- pristine NiSi(010) in the Pnma setting with b as the smallest lattice parameter, N atom (bonded to 2 H, and to Si of the surface) of intact adsorbed NH2, surface coverage 0.89 nm⁻²: PBEsol ΔSCF on r2SCAN+rVV10 geometries (remark: not checked against measurements; the thin slab distorts; the surface is metastable, as it has a lower form) core-level N 1s binding-energy shift (relative to N bonded to 3 H in gaseous NH3, after adding the adsorbate-free surface's work function) -2.84 eV